a shorted capacitor of polar (Pca21) Hf0.5Zr0.5O2 (001) between Mo(110) electrodes, 8 cation planes thick, ordered alloy, bcc Mo strained to fit the film, abrupt single-domain model, polarization counted from cubic fluorite, with 1/2 H added for each outermost cation at its top interface, polarized toward the top interface; PBEsol on r2SCAN+rVV10 geometries (remark: not checked against measurements); shift of the top interface's electron barrier from the stoichiometric interface's 0.39 eV